DFT results

r²SCAN predicts that an O atom (bonded to 1 In, 1 Ga and 2 Zn; 2.92 Å from the defect) at an O vacancy (charge +2; the missing O was bonded to 1 In, 1 Ga and 2 Zn; nearest metals Zn at 2.1 Å, Zn at 2.2 Å, Ga at 2.2 Å, In at 2.3 Å and Ga at 2.9 Å) in amorphous InGaZnO4 (cooled at 3 K/ps) (remark: not checked against measurements; a learned potential made the glass; without the cell's charged background, about 0.2 eV higher per unit of positive charge; with the core hole its sign may differ) has an initial-state O 1s binding-energy shift (relative to its element's mean in the defect-free film) of -0.04 eV and an initial-state O 1s binding-energy shift (relative to the same atom without the defect) of 0.03 eV.